First-principles data

formula, space group, case, method, result
chromium germanide Cr5Ge3, "I4/mcm, tetragonal", evaluated at temperature T = 300 K, DFT (r2SCAN), frequency at which the normalised accumulated lattice thermal conductivity for 100 nm crystallites reaches 50% 86 cm⁻¹; frequency at which the normalised accumulated lattice thermal conductivity for 100 nm crystallites reaches 90% 198 cm⁻¹
AsBBa3O3, "P63/mmc, hexagonal", hole transport, HSE06 + SOC, thermoelectric power at 300 K and a carrier density of 1e+18 cm⁻³ 641 uV/K; thermoelectric power at 300 K and a carrier density of 1e+19 cm⁻³ 442 uV/K; thermoelectric power at 300 K and a carrier density of 1e+20 cm⁻³ 244 uV/K; thermoelectric power at 300 K and a carrier density of 1e+21 cm⁻³ 53 uV/K